Compound	Theory	Remark	Work of separation [J/m²]
Fm-3m Cu(110) on I4/mmm Bi2O2Se(112)	r2SCAN+rVV10	this method failed a lab check: work of separation	1.31